Computed values

- tetragonal Ba3CaSe4 (P4/mmm): r²SCAN minimum optical phonon frequency ω_min at the Γ point (imaginary modes negative) 40.10 cm⁻¹, average high-frequency dielectric constant 4.847, direction-averaged n(0) 2.202, extraordinary minus ordinary refractive index 0.002
- tetragonal BaIr2Sb2 (I4/mmm): PET-OMat-S (machine-learned potential) minimum optical phonon frequency ω_min at the Γ point (imaginary modes negative) 64.94 cm⁻¹